Calculated properties

formula	symmetry	functional	result
Al12W	#204	r2SCAN	average Bader volume of W 40.7 Å³; average Bader volume of Al 14.5 Å³
ordered Mg0.2Cd0.8S	#82	r2SCAN+rVV10	average Bader volume of Mg 6.3 Å³; average Bader volume of Cd 20.5 Å³; average Bader volume of S 31.3 Å³
Ti2Pd3In	P-3m1	r2SCAN	interband contribution to ε2 at 3 eV 14; interband contribution to ε2 at 5 eV 8.8
AgBiSnSe3	P21/m	r2SCAN shifted to the HSE06 gap + spin-orbit coupling	long-wavelength refractive index 4.27; high-frequency dielectric constant 18.3; n at 589 nm 4.65; long-wavelength refractive-index anisotropy 0.778; birefringence (λ = 589 nm) 0.294; direct absorption onset at α = 1 μm⁻¹ 1.06 eV